According to r²SCAN, Co2CuCa2O5 (C2, monoclinic) has a largest spin moment on one atom of 2.630 μB.